Simulation summary

Within r2SCAN, GaZn in P4/mmm (on the lattice of AgZn) is found to have a lowest optical-branch frequency at the BZ center (negative for an imaginary mode) of 136.6 1/cm.

VWO4 in #119 was studied in PET-MAD-S 1.6 (machine-learned potential), where its lowest optical-branch frequency at the BZ center (negative for an imaginary mode) equals 101.9 1/cm.

WMo3O12 in #6 (biaxially strained by +2.4% in the (001) plane) was studied in rVV10, where its lowest optical-branch frequency at the BZ center (negative for an imaginary mode) equals 48.67 1/cm.

Within PET-OMat-S (machine-learned potential), ZrTiSi2 in #26 is found to have a lowest optical-branch frequency at the BZ center (negative for an imaginary mode) of 144.6 1/cm.

Within r2SCAN, an atomically thin sheet of GaTe is found to have a lowest optical-branch frequency at the BZ center (negative for an imaginary mode) of 46.95 1/cm.

Within PET-MAD-S 1.6 (machine-learned potential), In5N4As in #44 is found to have a lowest optical-branch frequency at the BZ center (negative for an imaginary mode) of 61.75 1/cm.

SnSiO4 in F-43m (at 5 GPa) was studied in PBE, where its lowest optical-branch frequency at the BZ center (negative for an imaginary mode) equals -168.7 1/cm.

PbNbAsO6 in P312 was studied in MACE-MPA-0 (machine-learned potential), where its lowest optical-branch frequency at the BZ center (negative for an imaginary mode) equals 57.50 1/cm.

Within rigid-ion Morse (force field), ZrGeO4 in Cmmm is found to have a lowest optical-branch frequency at the BZ center (negative for an imaginary mode) of 137.4 1/cm.

Ti2PdNiSi4 in Pm was studied in PET-OMat-S (machine-learned potential), where its lowest optical-branch frequency at the BZ center (negative for an imaginary mode) equals 87.49 1/cm.

Within CHGNet 0.3.0 (machine-learned potential), CoTa2O6 in #12 is found to have a lowest optical-branch frequency at the BZ center (negative for an imaginary mode) of -157.6 1/cm.

In4Sb3N in P-43m was studied in PBEsol, where its lowest optical-branch frequency at the BZ center (negative for an imaginary mode) equals 39.51 1/cm.

Within PBE, ScGaN2 in #166 is found to have a lowest optical-branch frequency at the BZ center (negative for an imaginary mode) of 56.56 1/cm.

Within PET-OMat-S (machine-learned potential), Na5Cd2As3 in #139 is found to have a lowest optical-branch frequency at the BZ center (negative for an imaginary mode) of 52.57 1/cm.

Within PBEsol, ThSbSe in #129 is found to have a lowest optical-branch frequency at the BZ center (negative for an imaginary mode) of 56.07 1/cm.

C15 NaAu2 (biaxially strained by -1% in the (001) plane) was studied in PBEsol, where its lowest optical-branch frequency at the BZ center (negative for an imaginary mode) equals 49.70 1/cm.

Within PET-OMat-S (machine-learned potential), CrMnP in P4/nmm is found to have a lowest optical-branch frequency at the BZ center (negative for an imaginary mode) of 192.3 1/cm.

In experiments on AlN (P63mc), the electronic permittivity is 4.6. wurtzite AlN in #186 was studied in r²SCAN+D3(BJ)-ATM, where its lowest optical-branch frequency at the BZ center (negative for an imaginary mode) equals 249.4 1/cm and its mean clamped-ion dielectric constant equals 4.190.

HgZnTe2 in #115 (uniaxially strained by -1.5% along [001]) was studied in Stillinger-Weber (force field), where its lowest optical-branch frequency at the BZ center (negative for an imaginary mode) equals 63.54 1/cm.

Cs2S3 in #36 was studied in LDA, where its lowest optical-branch frequency at the BZ center (negative for an imaginary mode) equals 34.56 1/cm.

ZrTi2VSi8 in Pmm2 was studied in MACE-MPA-0 (machine-learned potential), where its lowest optical-branch frequency at the BZ center (negative for an imaginary mode) equals 98.16 1/cm.

Zr4AlIn in #187 was studied in PET-OMAD-S (machine-learned potential), where its lowest optical-branch frequency at the BZ center (negative for an imaginary mode) equals 76.48 1/cm.

Ta3VO10 in #38 ([001], [100] shear strain component = +4.5%) was studied in PBEsol, where its lowest optical-branch frequency at the BZ center (negative for an imaginary mode) equals -91.45 1/cm, its mean clamped-ion dielectric constant equals 4.662 and its static refractive index n(0) averaged over directions equals 2.159.

CdZnSeTe in R3m (+0.5% uniaxial strain along [1-100]) was studied in PET-MAD-S 1.6 (machine-learned potential), where its lowest optical-branch frequency at the BZ center (negative for an imaginary mode) equals 39.17 1/cm.